compound  space group  system  functional  result
orthorhombic Ca4Ga6O12(O2)  Cmc21, no. 36  (310) face  r²SCAN  surface energy 1.2 J/m2
monoclinic Li2NbPN4  Pc, no. 7  substitutional C impurity at the N site  r2SCAN, against HSE06's band edges  defect's donor level, below the conduction-band bottom 2.81 eV; defect's acceptor level, above the valence-band top 1.47 eV; defect's deepest level, from the nearer band edge 1.47 eV; peak energy of the acceptor's emission 1.42 eV; defect's classical barrier to capture 0.81 eV
monoclinic Cs2KHgInTeS3  P21/c, no. 14  -  r²SCAN  net magnetic moment 0.0 μB/atom
orthorhombic LiBa3BiTe2(100) surface  Cmce, no. 64  -  r2SCAN+rVV10  surface energy 0.4 J/m2